DFT results

Task: estimate the r²SCAN result for AgInO4Pt (Imma, orthorhombic).
Answer: elastic shear modulus 36.7 GPa, elastic modulus (E) 101 GPa, Poisson's ratio 0.38, ρ 8.47 g/cm3, bulk modulus −V(∂P/∂V) 137 GPa and universal anisotropy 0.58

Task: estimate the r²SCAN result for AgAuCaIn (F-43m, cubic).
Answer: occupation n_4d per Ag atom 9.9, silver 4d band centre (filled states only, Fermi level at zero) -5.12 eV, occupation n_5d per Au atom 9.7, gold 5d band centre (filled states only, Fermi level at zero) -4.63 eV, occupation n_5s per In atom 1.5 and indium 5s band centre (filled states only, Fermi level at zero) -5.59 eV